As in place of one Si atom 1.4 Å below the Si-terminated MnP-type RhSi(011) surface (axes b < a < c) was studied in r2SCAN+rVV10 on rescaled rev-vdW-DF2 geometries (remark: the same calculation in rev-vdW-DF2 missed its lab check on pure metals), where its ΔE_sub (As from AsH3(g) − 3/2 H2(g), Si to Si(s)) equals -0.11 eV and its energy of segregation from the corresponding site 4.2 Å deep to this site (negative if favorable) equals -0.18 eV.
Within RPBE//r2SCAN+rVV10, the reaction NH3(g) → N(surface) + 3/2 H2(g) on initially bare Al(111), after adsorbing 3.6 N per nm² (0.83 nm² cell) (remark: r2SCAN+rVV10 missed its lab check; a rebuilt layer, which a real surface needn't reach) is found to have a mean ΔE_rxn from zero up to this coverage of -0.23 eV.
Within transition-state theory on r2SCAN-D4//ωB97M-V, the gas-phase reaction AlCl3 + H2S → AlCl2(SH) + HCl (remark: not checked against measurements; the saddle lies below the separated products; the barrier from the reactants' complex may be much higher) is found to have a log10 of the reaction frequency per molecule (s⁻¹) in 100 Pa of co-reactant at 200 °C of 2.7, a log10 of the reaction frequency per molecule (s⁻¹) in 100 Pa of co-reactant at 300 °C of 3.2 and a log10 of the reaction frequency per molecule (s⁻¹) in 100 Pa of co-reactant at 400 °C of 3.2.
SiH3SiH* → SiH3* + SiH* on Si-terminated CoSi2(111) was studied in RPBE//rev-vdW-DF2 (remark: not checked against measurements), where its reaction energy with each species adsorbed separately equals -0.68 eV.
A Si atom (bonded to N and 3 C) of intact adsorbed SiMe3(NEt2) on Ru(0001) surface with a 1/4 ML p(2×2) oxygen adlayer in hcp hollow sites (adsorbate coverage of 0.99 per nm²) was studied in RPBE ΔSCF on r2SCAN+rVV10 geometries (remark: its lab check passed, but had no case like this; the hole is probably overscreened in this small cell), where its Si 2p3/2 core-level binding energy (CLBE, Fermi-level reference, aligned to one measured peak) equals 100.50 eV.
Within RPBE//r2SCAN+rVV10, the reaction SiH2Cl2 → SiH2Cl* + Cl* (dissociative adsorption) on clean W(110) (1.13 nm² slab cell) (remark: r2SCAN+rVV10 missed its lab check on barriers; a barrierless path may exist; a lower path may exist) is found to have an E_a from the adsorbed state of 0.05 eV, a ΔE‡ measured from the infinitely separated reactants of -1.74 eV and an E_a,rev of 0.70 eV.
Within DD-RSH-CAM, the As_Cd defect in wurtzite cadmium selenide (space group P63mc, No. 186) is found to have a nearest-neighbour As–Se distance, charge state 0 of 2.58 Å and a magnitude of the As displacement from its lattice site for defect charge 0 of 0.69 Å.
Within PBE0-D3(BJ)//ωB97X-D3(BJ), the gas-phase dissociation SiH2(thf) → SiH(thf) + H (thf: tetrahydrofuran) (remark: not checked against measurements) is found to have a bond strength (BDE, 0 K) of 3.14 eV.
Within DFT-r2SCAN, SnO2 (P42/mnm) with Ti on 3.12% of the Sn sites (8.6×10²⁰ cm⁻³) (periodic array of neutral dopants, at the undoped r2SCAN lattice, no spin-orbit coupling) (remark: not checked against measurements) is found to have an rms electron–impurity matrix element times supercell volume at momentum transfer 0.66 Å⁻¹, 1.28 eV from the band edge of 78 eV Å³.
Within r2SCAN-D4//ωB97X-D3(BJ), the gas-phase dissociative ionization e⁻ + GaH(NMe2)2 → GaH(NMe2) + NMe2⁺ + 2 e⁻ (remark: not checked against measurements; a ground state's spin is unsure; the ion is taken intact, though it has a lower isomer) is found to have an E_th (thermochemical, 0 K) of 11.53 eV.
HfNi4P2 (hafnium nickel phosphide) (space group P42/mnm, No. 136) (at the r2SCAN equilibrium geometry) was studied in LAK + Boltzmann transport with a constant mean free path (remark: not checked against measurements), where its three-axis-averaged transverse orbital Δρ/ρ(0) at Bℓ = 100 T nm (ℓ the mean free path) equals 1.8 %, its three-axis-averaged transverse orbital Δρ/ρ(0) at Bℓ = 1000 T nm (ℓ the mean free path) equals 42 %, its three-axis-averaged longitudinal orbital magnetoresistance at Bλ = 100 T·nm equals 0.58 % and its three-axis-averaged longitudinal orbital magnetoresistance at Bλ = 1000 T·nm equals 11 %.
Within HISS, the (B_Si–H_i) defect complex in alpha-quartz silica (space group P3221, No. 154) (N↑ − N↓ equivalent to 1 μB at q = +1 and 0 μB at q = 0) (remark: such values missed their lab check) is found to have a vertical PL energy, conduction band electron captured by the defect at q = +1 of 6.14 eV and a vertical absorption energy for exciting a valence band electron to the defect at charge +1 of 2.83 eV.
Within ωB97X-D3(BJ), gaseous Ni(dmap)⁻ (triplet, anion of: (1-dimethylamino-2-propoxo)nickel) (remark: a ground state's spin is unsure) is found to have a Ni Hirshfeld charge of -0.45 e, a Hirshfeld charge on the 1-dimethylamino-2-propoxo ligand of -0.55 e, a net Hirshfeld spin population at the Ni site of 1.79 and a Hirshfeld spin population on the 1-dimethylamino-2-propoxo ligand of 0.21.
Within rev-vdW-DF2, SiH2CH3* → CH3* + SiH2* on Si-terminated NiSi2(111) is found to have a C-Si separation at the saddle point for the dissociating bond of 2.16 Å, a magnitude of the imaginary frequency at the transition state in the rigid-slab approximation of 272 cm⁻¹, a net Bader charge of the adsorbate at the transition state of -0.01 e and a ZPVE correction to the forward barrier height of -0.03 eV.
The band of the antisymmetric deformation of CH3 bonded to O (6 modes per cell) at the reacting site after the step O-H* + Hf(OMe)4 → O-Hf(OMe)3* + MeOH on hydroxylated monoclinic HfO2(-111), with 2.3 terminal OH and 2.3 bridging OH per nm² (1.3 nm² cell) was studied in r2SCAN+rVV10 (remark: not checked against measurements; the product may have lower forms), where its out-of-plane IR intensity per cell equals 3.7 km/mol.
FKNb4O5 (space group P4/mmm, No. 123) (at the r2SCAN equilibrium geometry) was studied in r2SCAN + SOC + Boltzmann transport with a constant mean free path (remark: the same calculation in r2SCAN missed its lab check; so anisotropic that a polycrystal's value can lie far from the mean), where its Hall carrier density at 295 K from the absolute value of the average Hall coefficient equals 1.46 ×10²² cm⁻³ and its Hall mobility at 295 K normalized to a 1 nm mean free path equals 1.22 cm2/V·s.
Within DFT (LDA), Al-doped rutile TiO2 with 2 Al replacing Ti and 1 O vacancy per 16 formula units (lowest-energy configuration found, (101) film epitaxially strained to SnO2, space group P1, ideal rutile axes, single domain at 0 K and constant strain) (remark: the same calculation in r2SCAN+rVV10 missed its lab check; the rutile cell can't hold a distortion that may lower it; for one orientation of the dopants; undoped rutile TiO2 comes out much too soft) is found to have a smallest principal value of the zero-frequency dielectric tensor of 31.3, a second-largest principal static dielectric constant of 81.1 and a max. principal static k-value of 209.
Within transition-state theory on rev-vdW-DF2//r2SCAN+rVV10, MoCl5 adsorbed on a full inhibitor layer of (dimethylamino)trimethylsilane (bound by SiMe3(NMe2) → SiC5H14N* + ½ H2; 1.8 per nm²) on clean Pt(111) (lateral cell area: 1.67 nm²) (remark: not checked against measurements; its electronic state is in doubt; the inhibitors move aside, over an unknown barrier; with estimated vibrations) is found to have an Arrhenius activation energy E_a,des for desorption of the intact molecule, T = 400 °C of 1.39 eV, a log10(k_des/s⁻¹) for molecular desorption at 250 °C of 4.8, a log10(k_des/s⁻¹) for molecular desorption at 400 °C of 7.8 and a log10(k_des/s⁻¹) for molecular desorption at 550 °C of 9.6.
Within RPBE + dilute-defect thermodynamics, the Os_i defect in Os-Al compound OsAl (space group Pm-3m, No. 221) (lowest-energy non-dumbbell interstitial found, in an open site) (remark: not checked against measurements; uses lower magnetic states in which it wasn't relaxed) is found to have an effective defect formation energy E_f,eff from the local Arrhenius slope of concentration at 300 °C, stoichiometric compound of 5.76 eV, an apparent defect formation energy at 300 °C, 0.2 at.% excess Al of 6.27 eV and an apparent defect formation energy at 300 °C, 0.2 at.% excess Os of 5.25 eV.
Within ωB97M-V//ωB97X-D3(BJ), the gas-phase dissociation Si2H4⁺ → SiH2⁺ + SiH2 (parent molecule: disilene) (remark: not checked against measurements) is found to have a fragmentation energy at 0 K of 3.55 eV.
Within r2SCAN-D4//ωB97X-D3(BJ), the gas-phase dissociative ionization e⁻ + ZnMe(CF3) → Zn(CF3)⁺ + CH3 + 2 e⁻ (remark: not checked against measurements) is found to have an E_th (thermochemical, 0 K) of 11.18 eV.
Within DFT-r2SCAN, an In atom (bonded to 5 O at 2.03 to 2.30 Å) in reduced-density amorphous InGaZnO4 (ρ = 4.75 g cm⁻³) (defect-free, melt-quenched sample 1) (remark: such values missed their lab check, which had only other elements; a learned potential made the glass) is found to have a ¹¹⁵In nuclear quadrupole coupling constant (C_Q) of -314 MHz and a η_Q of 0.84.
Within PBE0-D3(BJ) on r2SCAN+rVV10 geometries, one triplet O2 molecule in Al2SiO5 with an amorphous structure (remark: not checked against measurements; a learned potential made the glass; the search can miss sites where the gas takes an electron or reacts) is found to have an energy barrier for permeation from the gas phase to the highest saddle point on the most favourable path through the glass, median across 5 simulation cells of 2.60 eV.
Within r2SCAN+rVV10 with PBEsol's Born charges and ε∞, Ti-site-substituted SrTiO3 in the perovskite structure (1 Hf per 4 f.u.) ((001) film, -3% biaxial strain, space group P4, pseudocubic axes with a ≤ b, single domain, T = 0 K, constant strain) (remark: this method missed its lab check; for one orientation of the dopants; the cell is polar, so this may be a frozen ferroelectric's response; r2SCAN+rVV10 missed a lab check of how strain shifts anatase's soft mode; omits the quantum motion that keeps real SrTiO3 non-polar) is found to have an induced polarization along the film normal at E = 1 MV/cm (softer bias polarity) of 3.53 μC cm⁻² and an energy-storage density W at 1 MV/cm normal to the film in the softer sense of 1.80 J/cm³.
An F atom (bonded to Si of the surface; one of 3 alike) of reacted ClF3 (split into Cl (on Si) and 3 × F (on Si)) on H–Si(100)(2×1) with one Si–H bond per dimer atom (adsorbate coverage of 0.85 per nm²) was studied in PBEsol ΔSCF on r2SCAN+rVV10 geometries (remark: not checked against measurements; other products may be lower), where its chemical shift ΔE_b of the F 1s photoelectron line against its mean position for the different Cl-bonded F atoms in ClF3 vapour equals -2.56 eV.
Within ωB97M-V/C-PCM//B3LYP-D4, the aqueous cleavage of the Si-O bond of SiF-O at a corner of the cage Si4O6, whose other corners bear H (a cluster model of SiO2) by acid hydrolysis with H3O⁺ (with 3 extra explicit water molecules and 1 M etchant, via an associative route) (remark: this method missed its lab check; the change with temperature is unreliable; probably too high, as the hydronium must stay beside the bond) is found to have a base-10 logarithm of the per-bond Eyring rate in s⁻¹ at 80 °C and an etchant concentration of 1 mol L⁻¹ of 0.5 and a base-10 logarithm of the per-bond Eyring rate in s⁻¹ at 160 °C and an etchant concentration of 1 mol L⁻¹ of 0.9.
Within RPBE//rev-vdW-DF2, the Si3H8(a) + Cl(a) → SiH3SiH2SiH2(a) + HCl(a) reaction on the Si-terminated (10-11) slab of hexagonal MoSi2 (remark: not checked against measurements; a bond is so stretched that an adsorbate may be little more than its pieces) is found to have a reaction energy with each species adsorbed separately of 0.44 eV.
the gas-phase reaction SiCl3(CH2CH2CH3) + cyclo[OSiH2OSiH2] → SiCl2(CH2CH2CH3)(OSiH2OSiH2Cl) (second reactant: a molecular model of a siloxane ring of two Si; surface modeled: silica) was studied in PW6B95-D3(BJ)//ωB97X-D3(BJ) (remark: not checked against measurements), where its ΔH_rxn at 298 K equals -155.0 kJ/mol.
SiH2(NHtBu)2 adsorbed on bare α-Al2O3(0001) (intact molecule, surface coverage 0.73 nm^-2) was studied in ωB97M-V//r2SCAN+rVV10 (remark: not checked against measurements; partly dissociated, with a bond stretched by over 18%; a bond of the surface opens), where its E_ads (negative for stable adsorption) equals -3.29 eV.
the gas-phase reaction HfI4 + Si(OH)(OSiH3)3 → Hf(OSi(OSiH3)3)I3 + HI (second reactant: a molecular model of a lone silanol; surface modeled: silica) was studied in transition-state theory with Eckart tunneling on PW6B95-D3(BJ)//ωB97X-D3(BJ) (remark: not checked against measurements; another of the model's groups binds in the highest saddle, which may lie too low; overstated, as the saddle lies below the reactants), where its log₁₀ of the rate coefficient in cm³ molecule⁻¹ s⁻¹ at 100 °C in the high-pressure limit equals -14.1, its log₁₀ of the rate coefficient in cm³ molecule⁻¹ s⁻¹ at 200 °C in the high-pressure limit equals -14.8, its log₁₀ of the rate coefficient in cm³ molecule⁻¹ s⁻¹ at 300 °C in the high-pressure limit equals -15.2 and its log₁₀ of the rate coefficient in cm³ molecule⁻¹ s⁻¹ at 400 °C in the high-pressure limit equals -15.5.
Within RPBE ΔSCF on r2SCAN+rVV10 geometries, a C atom (bonded to 3 H and N; one of 4 alike) of intact adsorbed SiMe2(NMe2)2 on clean RuAl(110) (adsorbate coverage of 1.00 per nm²) (remark: its lab check passed, but had no case like this; the hole is probably overscreened in this small cell) is found to have a C 1s core-level binding energy (CLBE, Fermi-level reference, aligned to one measured peak) of 285.87 eV.
the decomposition of surface-bound CH2CO to surface-bound CH2C and oxygen adatom on Mo(321) was studied in r2SCAN+rVV10//rev-vdW-DF2 (remark: not checked against measurements), where its reaction energy with each species adsorbed separately equals -1.76 eV.